| compound | space group | theory | energy of mixing from Al2PSb and Ga2PSb in the Pmc21 structure [meV/atom] |
|---|---|---|---|
| orthorhombic ordered Al0.5Ga0.5P0.5Sb0.5 | Pmc21, No. 26 | LDA | 6.284 |